Simulation summary

Crystal	System	Theory	Remark	ΔE relative to AbA BaC stacking [meV per unit cell]	d_int (distance between the layers' facing atomic planes) [Å]	ΔV (top vacuum − bottom vacuum) [mV]
antiparallel bilayer of CdI2-type ZnCl2 on H-MoTe2 with its upper layer shifted 5/6 of the cell's long diagonal from AbA AcB stacking	sites lettered from the bottom, anions in capitals, strained to a common lattice, AbA BaC is at 1/3	r2SCAN+rVV10	not checked against measurements	35.83	3.753	99.5